Simulation summary

According to RPBE//rev-vdW-DF2, the reaction CH3CH(CH3)CH2CH(CH3)CH3* → CH3CH(CH3)CH2C(CH3)CH3* + H* on Ru(0001) has an energy of the transition state relative to the gas-phase reactant of 1.84 eV.
According to optB88-vdW//rev-vdW-DF2, HF* → F* + H* on C-precovered Mo(110) (11.6 C/nm²) (cell cross-section 1.12 nm^2) (remark: the same calculation in rev-vdW-DF2 missed its lab check on clean surfaces' barriers; the layer has a lower arrangement that the search missed; the surface itself rearranges; counts from the reactant's rearranged layer; the search may have missed a lower arrangement of the layer; may include a further rebuilding of the surface; any barrier to entering the layer is left out) has an energy of the transition state relative to the gas-phase reactant of -0.11 eV.
At the RPBE//rev-vdW-DF2 level, splitting of SiH3OC(CH3)(CHC(CH3)(O))* on Rh(211) into co-product adsorbates acetylacetonate (acac*) and SiH3* (acac: acetylacetonate) (remark: the path may rise further; it probably has a faster way to split; only an estimate, as no saddle converged; further bonds break past the saddle) shows an energy of the transition state relative to the gas-phase reactant of -0.47 eV.
According to rev-vdW-DF2, oxygen transfer to the surface (MoOCl4* → MoCl4* + O*) on tetragonal MoSi2(112) with Si termination and an initial O adatom density of 12.1 nm⁻² (cell cross-section 1.24 nm^2) (remark: this method missed its lab check on clean surfaces' barriers; the layer has a lower arrangement that the search missed; the barrier may be too high, as the path starts above the reactants' lowest state; the surface itself rearranges; may include a further rebuilding of the surface) has an energy of the transition state relative to the gas-phase reactant of 0.73 eV.
At the r2SCAN+rVV10//rev-vdW-DF2 level, the elementary step Al(CH3)2Cl* → Al(CH3)2* + Cl* on the Al-terminated (001) surface of θ-phase CuAl2 at a preadsorbed N coverage of 10.9 nm⁻² (cell cross-section 1.46 nm^2) (remark: the same calculation in rev-vdW-DF2 missed its lab check on clean surfaces' barriers; the surface itself rearranges; may include a further rebuilding of the surface; any barrier to entering the layer is left out) shows an energy of the transition state relative to the gas-phase reactant of -1.48 eV.
According to r2SCAN+rVV10//rev-vdW-DF2, the reaction Ir(acac)3* → Ir(CH3C(O)CC(CH3)O)(acac)2* + H* on Ir(111) precovered with 1.9 acac per nm² (1.61 nm² cell, acac: acetylacetonate) (remark: the same calculation in rev-vdW-DF2 missed its lab check on clean surfaces' barriers; the barrier may be too high, as the path starts above the reactants' lowest state; any barrier to entering the layer is left out) has an energy of the transition state relative to the gas-phase reactant of -0.95 eV.